Calculated properties

Task: estimate the GGA-PBEsol result for SrWO4 (strontium tungstate) (P2/c) (uniaxial strain ε = -1.5% along [001]).
Answer: hole conductivity effective mass (directional harmonic mean) 1.766 m0, strain energy 1.347 meV per atom and uniaxial stress (tension positive) -1.892 GPa

Task: estimate the r²SCAN result for In2HfBr2I4 (C2/m) ((100)-plane biaxial strain: +3%).
Answer: computed lowest direct bandgap 2.484 eV

Q: What does HSE give for BaLi4Sb2 (R-3m)?
A: The computed bandgap energy is 1.04 eV.

Task: estimate the HSE result for Sc3BN4 (Imm2) (remark: doubtful: the result may have an error that comes from the set-up or the analysis).
Answer: mean first-shell distance at the Sc site 2.108 Å

Q: What does r²SCAN give for YIr2In (P6_3/mmc) (+4.5% strain along the [1-100] axis, no transverse cell relaxation)?
A: The strain energy is 23.57 meV per atom and the uniaxial stress (tension positive) is 8.188 GPa.

Task: estimate the DD-RSH-CAM result for MgC2 (magnesium acetylide) (P4_2/mnm) ((001)-plane biaxial strain: +0.8%).
Answer: computed lowest direct bandgap 4.901 eV and median photon energy of the optical transitions 8.949 eV

Task: estimate the GGA-PBEsol result for Ba2CuPd3Zn4 (C222) (uniaxial strain ε = +2% along [100]).
Answer: computed bandgap energy 0.00 eV

Q: What does r²SCAN give for CoTi2S4 (C2/m) (at 2 GPa)?
A: The volume per atom is 15.3 Å^3/atom.